Computed values

[r²SCAN] 4H-silicon carbide, V_Si-mediated Te_Si diffusion, path: the lowest for long-range travel within one plane, charge +1 (remark: a rival form or path lies close; the supercell may bias an open shell's anisotropy; not checked against measurements): migration barrier at a hydrostatic volume change of -1.5% = 5.892 eV, migration barrier at a hydrostatic volume change of +1.5% = 5.399 eV, migration barrier at -2% biaxial strain in the (001) plane = 6.296 eV, migration barrier at +2% biaxial strain in the (001) plane = 5.051 eV, migration barrier at -1% strain under uniaxial stress along [100] in the most favourable orientation = 5.811 eV, migration barrier at +1% strain under uniaxial stress along [100] in the most favourable orientation = 5.524 eV
[r²SCAN] zinc-blende gallium arsenide, migration of the Cl interstitial, path: the lowest for long-range travel, charge +1 (remark: a rival form or path lies close; this method missed its lab check): migration barrier at a hydrostatic volume change of -1.5% = 1.200 eV, migration barrier at a hydrostatic volume change of +1.5% = 1.146 eV, migration barrier at -2% biaxial strain in the (001) plane in the most favourable orientation = 1.070 eV, migration barrier at +2% biaxial strain in the (001) plane in the most favourable orientation = 1.070 eV, migration barrier at -1% strain under uniaxial stress along [110] in the most favourable orientation = 1.201 eV, migration barrier at +1% strain under uniaxial stress along [110] in the most favourable orientation = 1.200 eV
[r²SCAN] diamond-cubic Ge (Fd-3m), H migration by the interstitial mechanism, path: the lowest for long-range travel, charge -1 (remark: this method missed its lab check): migration barrier at a hydrostatic volume change of -1.5% = 0.569 eV, migration barrier at a hydrostatic volume change of +1.5% = 0.564 eV, migration barrier at -2% biaxial strain in the (001) plane in the most favourable orientation = 0.545 eV, migration barrier at +2% biaxial strain in the (001) plane in the most favourable orientation = 0.515 eV, migration barrier at -1% strain under uniaxial stress along [110] in the most favourable orientation = 0.550 eV, migration barrier at +1% strain under uniaxial stress along [110] in the most favourable orientation = 0.540 eV
[r²SCAN] wurtzite BeO (P63mc), H migration by the interstitial mechanism, path: the lowest for long-range travel within one plane, charge -1 (remark: not checked against measurements): migration barrier at a hydrostatic volume change of -1.5% = 1.454 eV, migration barrier at a hydrostatic volume change of +1.5% = 1.300 eV, migration barrier at -2% biaxial strain in the (001) plane = 1.380 eV, migration barrier at +2% biaxial strain in the (001) plane = 1.370 eV, migration barrier at -1% strain under uniaxial stress along [100] in the most favourable orientation = 1.375 eV, migration barrier at +1% strain under uniaxial stress along [100] in the most favourable orientation = 1.375 eV
[r²SCAN] β-gallium(III) oxide (C2/m), migration of the Ge interstitial, path: the lowest for long-range travel along one line, charge +2 (remark: a rival form or path lies close; not checked against measurements): migration barrier at a hydrostatic volume change of -1.5% = 0.786 eV, migration barrier at a hydrostatic volume change of +1.5% = 0.859 eV, migration barrier at -2% biaxial strain in the (001) plane = 0.632 eV, migration barrier at +2% biaxial strain in the (001) plane = 0.987 eV, migration barrier at -1% strain under uniaxial stress along [100] = 0.826 eV, migration barrier at +1% strain under uniaxial stress along [100] = 0.823 eV
[r²SCAN] zinc-blende indium phosphide, V_In-mediated Sn_In diffusion, path: the lowest for long-range travel, charge -2 (remark: this method missed its lab check): migration barrier at a hydrostatic volume change of -1.5% = 1.969 eV, migration barrier at a hydrostatic volume change of +1.5% = 1.943 eV, migration barrier at -2% biaxial strain in the (001) plane in the most favourable orientation = 1.811 eV, migration barrier at -1% strain under uniaxial stress along [110] in the most favourable orientation = 1.903 eV, migration barrier at +1% strain under uniaxial stress along [110] in the most favourable orientation = 1.921 eV
[PBEsol] fcc copper, V_Cu-mediated Co_Cu diffusion, path: the lowest for long-range travel (remark: a rival form or path lies close; this method missed its lab check): migration barrier at a hydrostatic volume change of -1.5% = 1.141 eV, migration barrier at a hydrostatic volume change of +1.5% = 1.075 eV, migration barrier at -2% biaxial strain in the (111) plane in the most favourable orientation = 1.163 eV, migration barrier at +2% biaxial strain in the (111) plane in the most favourable orientation = 1.033 eV, migration barrier at -1% strain under uniaxial stress along [100] in the most favourable orientation = 1.077 eV, migration barrier at +1% strain under uniaxial stress along [100] in the most favourable orientation = 1.040 eV
[r²SCAN] diamond cubic Si (Fd-3m), Zn migration by the interstitial mechanism, path: the lowest for long-range travel, charge +2 (remark: this method missed its lab check): migration barrier at a hydrostatic volume change of -1.5% = 0.388 eV, migration barrier at a hydrostatic volume change of +1.5% = 0.319 eV, migration barrier at -2% biaxial strain in the (001) plane in the most favourable orientation = 0.415 eV, migration barrier at +2% biaxial strain in the (001) plane in the most favourable orientation = 0.301 eV, migration barrier at -1% strain under uniaxial stress along [110] in the most favourable orientation = 0.360 eV, migration barrier at +1% strain under uniaxial stress along [110] in the most favourable orientation = 0.334 eV
[r²SCAN] Si2N2O (Cmc21), Li migration by the interstitial mechanism, path: the lowest for long-range travel along one line, charge +1 (remark: not checked against measurements): migration barrier at a hydrostatic volume change of -1.5% = 0.225 eV, migration barrier at -2% biaxial strain in the (001) plane = 0.319 eV, migration barrier at +2% biaxial strain in the (001) plane = 0.046 eV, migration barrier at -1% strain under uniaxial stress along [100] = 0.142 eV, migration barrier at +1% strain under uniaxial stress along [100] = 0.161 eV
[RPBE] Ni (Fm-3m), Pt migration by the vacancy mechanism, path: the lowest for long-range travel, on Ni's site, paired with a vacancy of Ni (remark: a rival form or path lies close; this method missed its lab check): migration barrier at a hydrostatic volume change of -1.5% = 1.318 eV, migration barrier at a hydrostatic volume change of +1.5% = 1.273 eV, migration barrier at -2% biaxial strain in the (111) plane in the most favourable orientation = 1.300 eV, migration barrier at +2% biaxial strain in the (111) plane in the most favourable orientation = 1.202 eV, migration barrier at -1% strain under uniaxial stress along [100] in the most favourable orientation = 1.261 eV, migration barrier at +1% strain under uniaxial stress along [100] in the most favourable orientation = 1.218 eV
[r²SCAN] alpha-Al2O3 (R-3c), Pd migration by the interstitial mechanism, path: the lowest for long-range travel within one plane, charge 0 (remark: not checked against measurements): migration barrier at a hydrostatic volume change of -1.5% = 1.708 eV, migration barrier at a hydrostatic volume change of +1.5% = 1.492 eV, migration barrier at -2% biaxial strain in the (001) plane = 1.591 eV, migration barrier at +2% biaxial strain in the (001) plane = 1.572 eV, migration barrier at -1% strain under uniaxial stress along [100] in the most favourable orientation = 1.584 eV, migration barrier at +1% strain under uniaxial stress along [100] in the most favourable orientation = 1.554 eV
[r²SCAN] β-silicon nitride, migration of the H interstitial, path: the lowest for long-range travel along one line, charge -1 (remark: a rival form or path lies close; not checked against measurements): migration barrier at a hydrostatic volume change of -1.5% = 0.631 eV, migration barrier at a hydrostatic volume change of +1.5% = 0.847 eV, migration barrier at -2% biaxial strain in the (001) plane = 0.348 eV, migration barrier at +2% biaxial strain in the (001) plane = 1.141 eV, migration barrier at -1% strain under uniaxial stress along [100] in the most favourable orientation = 0.668 eV, migration barrier at +1% strain under uniaxial stress along [100] in the most favourable orientation = 0.813 eV
[r²SCAN] rutile SnO2 (P42/mnm), Cl migration by the vacancy mechanism, path: the lowest for long-range travel, on O's site, paired with a vacancy of O, charge +3 (remark: a rival form or path lies close; not checked against measurements): migration barrier at a hydrostatic volume change of -1.5% = 1.834 eV, migration barrier at a hydrostatic volume change of +1.5% = 1.820 eV, migration barrier at -2% biaxial strain in the (001) plane = 1.726 eV, migration barrier at +2% biaxial strain in the (001) plane = 1.893 eV, migration barrier at -1% strain under uniaxial stress along [100] in the most favourable orientation = 1.816 eV, migration barrier at +1% strain under uniaxial stress along [100] in the most favourable orientation = 1.835 eV
[r²SCAN] A-type lanthana, V_O-mediated F_O diffusion, path: the lowest for long-range travel within one plane, charge +3 (remark: the pair may not be bound; a rival form or path lies close; not checked against measurements): migration barrier at a hydrostatic volume change of -1.5% = 0.721 eV, migration barrier at a hydrostatic volume change of +1.5% = 0.627 eV, migration barrier at -2% biaxial strain in the (001) plane = 0.779 eV, migration barrier at +2% biaxial strain in the (001) plane = 0.570 eV, migration barrier at -1% strain under uniaxial stress along [100] in the most favourable orientation = 0.675 eV, migration barrier at +1% strain under uniaxial stress along [100] in the most favourable orientation = 0.651 eV
[PBEsol] face-centered cubic rhodium metal, V_Rh-mediated Cr_Rh diffusion, path: the lowest for long-range travel (remark: it may have changed its form; this method missed its lab check): migration barrier at a hydrostatic volume change of -1.5% = 1.693 eV, migration barrier at -2% biaxial strain in the (111) plane in the most favourable orientation = 1.661 eV, migration barrier at +2% biaxial strain in the (111) plane in the most favourable orientation = 1.423 eV
[r²SCAN] boron nitride (F-43m), migration of the F interstitial, path: the lowest for long-range travel, charge +1 (remark: depends on the cell's size; not checked against measurements): migration barrier at a hydrostatic volume change of -1.5% = 1.514 eV, migration barrier at a hydrostatic volume change of +1.5% = 1.338 eV, migration barrier at -2% biaxial strain in the (001) plane in the most favourable orientation = 1.440 eV, migration barrier at +2% biaxial strain in the (001) plane in the most favourable orientation = 1.146 eV, migration barrier at -1% strain under uniaxial stress along [110] in the most favourable orientation = 1.413 eV, migration barrier at +1% strain under uniaxial stress along [110] in the most favourable orientation = 1.396 eV
[PBEsol] tantalum (Im-3m), V_Ta-mediated Sn_Ta diffusion, path: the lowest for long-range travel (remark: a rival form or path lies close; this method missed its lab check): migration barrier at a hydrostatic volume change of -1.5% = 0.991 eV, migration barrier at a hydrostatic volume change of +1.5% = 0.978 eV, migration barrier at -2% biaxial strain in the (110) plane in the most favourable orientation = 0.917 eV, migration barrier at +2% biaxial strain in the (110) plane in the most favourable orientation = 0.847 eV, migration barrier at -1% strain under uniaxial stress along [100] in the most favourable orientation = 0.977 eV, migration barrier at +1% strain under uniaxial stress along [100] in the most favourable orientation = 0.970 eV
[r²SCAN] zircon-type hafnium silicate, migration of the Sn interstitial, path: the lowest for long-range travel along one line, charge +4 (remark: a rival form or path lies close; not checked against measurements): migration barrier at a hydrostatic volume change of -1.5% = 1.312 eV, migration barrier at a hydrostatic volume change of +1.5% = 1.262 eV, migration barrier at -2% biaxial strain in the (001) plane = 1.657 eV, migration barrier at +2% biaxial strain in the (001) plane = 0.896 eV, migration barrier at -1% strain under uniaxial stress along [100] in the most favourable orientation = 1.337 eV, migration barrier at +1% strain under uniaxial stress along [100] in the most favourable orientation = 1.166 eV
[r²SCAN] HfO2 (Pca21), H migration by the interstitial mechanism, path: the lowest for long-range travel along one line, charge -1 (remark: not checked against measurements): migration barrier at a hydrostatic volume change of -1.5% = 0.766 eV, migration barrier at a hydrostatic volume change of +1.5% = 0.853 eV, migration barrier at -2% biaxial strain in the (001) plane = 0.587 eV, migration barrier at +2% biaxial strain in the (001) plane = 1.050 eV, migration barrier at -1% strain under uniaxial stress along [100] = 0.817 eV, migration barrier at +1% strain under uniaxial stress along [100] = 0.808 eV
[r²SCAN] rutile germania (P4_2/mnm), V_O-mediated F_O diffusion, path: the lowest for long-range travel along one line, charge +3 (remark: the pair may not be bound; a rival form or path lies close; not checked against measurements): migration barrier at a hydrostatic volume change of -1.5% = 1.772 eV, migration barrier at a hydrostatic volume change of +1.5% = 1.685 eV, migration barrier at -2% biaxial strain in the (001) plane = 1.652 eV, migration barrier at +2% biaxial strain in the (001) plane = 1.808 eV, migration barrier at -1% strain under uniaxial stress along [100] in the most favourable orientation = 1.700 eV, migration barrier at +1% strain under uniaxial stress along [100] in the most favourable orientation = 1.723 eV
[PBEsol] niobium (Im-3m), migration of the C interstitial, path: the lowest for long-range travel (remark: this method makes the host too soft in shear; an unconfirmed saddle; this method missed its lab check): migration barrier at a hydrostatic volume change of -1.5% = 1.454 eV, migration barrier at a hydrostatic volume change of +1.5% = 1.425 eV, migration barrier at -2% biaxial strain in the (110) plane in the most favourable orientation = 1.368 eV, migration barrier at +2% biaxial strain in the (110) plane in the most favourable orientation = 1.476 eV, migration barrier at -1% strain under uniaxial stress along [100] in the most favourable orientation = 1.397 eV, migration barrier at +1% strain under uniaxial stress along [100] in the most favourable orientation = 1.470 eV
[r²SCAN] 2H-aluminum nitride, V_Al-mediated Ge_Al diffusion, path: the lowest for long-range travel within one plane, charge -2 (remark: a rival form or path lies close; not checked against measurements): migration barrier at a hydrostatic volume change of -1.5% = 2.428 eV, migration barrier at a hydrostatic volume change of +1.5% = 2.484 eV, migration barrier at -2% biaxial strain in the (001) plane = 2.294 eV, migration barrier at +2% biaxial strain in the (001) plane = 2.620 eV, migration barrier at -1% strain under uniaxial stress along [100] in the most favourable orientation = 2.317 eV, migration barrier at +1% strain under uniaxial stress along [100] in the most favourable orientation = 2.434 eV
[r²SCAN] magnesium oxide (Fm-3m), migration of the C interstitial, path: the lowest for long-range travel, charge 0 (remark: the supercell may bias an open shell's anisotropy; not checked against measurements): migration barrier at a hydrostatic volume change of -1.5% = 2.917 eV, migration barrier at a hydrostatic volume change of +1.5% = 2.890 eV, migration barrier at -2% biaxial strain in the (001) plane in the most favourable orientation = 2.723 eV, migration barrier at +2% biaxial strain in the (001) plane in the most favourable orientation = 2.600 eV, migration barrier at -1% strain under uniaxial stress along [110] in the most favourable orientation = 2.900 eV, migration barrier at +1% strain under uniaxial stress along [110] in the most favourable orientation = 2.811 eV
[r²SCAN] bixbyite indium(III) oxide, migration of the Cl interstitial, path: the lowest for long-range travel, charge +1 (remark: a rival form or path lies close; not checked against measurements): migration barrier at a hydrostatic volume change of -1.5% = 1.423 eV, migration barrier at a hydrostatic volume change of +1.5% = 1.403 eV, migration barrier at -2% biaxial strain in the (001) plane in the most favourable orientation = 1.247 eV, migration barrier at +2% biaxial strain in the (001) plane in the most favourable orientation = 1.311 eV, migration barrier at -1% strain under uniaxial stress along [110] in the most favourable orientation = 1.428 eV, migration barrier at +1% strain under uniaxial stress along [110] in the most favourable orientation = 1.434 eV